{"formula": "FeB-type TiSi", "sg": "Pnma", "case": "(010) surface, 7.2 Å film", "xc": "WC", "remark": "doubtful: it includes the strain energy of another functional's geometry", "E_surf [J/m2]": 2.2}
{"formula": "TiAsTe", "sg": "Immm, no. 71", "case": "(100) face, 5.3 Å slab", "xc": "LDA", "remark": "doubtful: it includes the strain energy of another functional's geometry", "E_surf [J/m2]": 1.1}
{"formula": "SrCu2Sb2", "sg": "P4/nmm", "case": "(100) surface, 4.5 Å film", "xc": "PBEsol", "E_surf [J/m2]": 0.7}
{"formula": "EuS", "sg": "Fm-3m, no. 225", "case": "(001) face, 11.4 Å slab", "xc": "PBE", "remark": "doubtful: it includes the strain energy of another functional's geometry", "E_surf [J/m2]": 0.4}
{"formula": "ordered RuP0.5As0.5", "sg": "Pmn21, no. 31", "case": "(100) face, 9.6 Å slab", "xc": "PBEsol", "E_surf [J/m2]": 1.6}
{"formula": "CuBi2", "sg": "I4/mcm, no. 140", "case": "(101) face, 6.6 Å slab", "xc": "PBE", "remark": "doubtful: it includes the strain energy of another functional's geometry", "E_surf [J/m2]": 0.2}
{"formula": "ordered Sb2Se1.5Te1.5", "sg": "C2/m, no. 12", "case": "(010) face, 6.2 Å slab", "xc": "PBE", "E_surf [J/m2]": 0.4}
{"formula": "Ba2CaB2O6", "sg": "C2/m", "case": "(100) surface, 12.6 Å film", "xc": "PBEsol", "E_surf [J/m2]": 0.9}